formula	case	functional	remark	r‡(N–N), breaking bond [angstrom]	abs(ν_imag) at the TS, rigid slab [cm-1]	net adsorbate charge at the transition state from Bader analysis [e]	ΔE_ZPE‡ for the forward reaction [eV]
(CH3)2NNH2* dissociation into N(CH3)2* and NH2* on Ru(0001) with 9.8 preadsorbed NH per nm²	simulation cell of 1.02 nm² in the surface plane	rev-vdW-DF2	the layer rearranges into a higher form than its reference, and a lower one may exist	1.84	408	-0.14	-0.05